First-principles data

compound & space group & system & theory & remark & axial ⁶³Cu hyperfine coupling b (A∥ = a + 2b) [MHz] \\
\hline
monoclinic HfO2 & P21/c & interstitial Cu neighboring La on the Hf site (Cu_{i}–La_{Hf}), charge +1, spin 1/2, about C1 symmetry, nucleus: Cu with 4 O at 1.91 to 1.92 Å and 2 Hf at 2.56 Å, part of the defect and with the most spin & r2SCAN on HSE06 geometries & transition-metal guests' couplings missed their lab check; the orbital term is left out, and may be large & -223 \\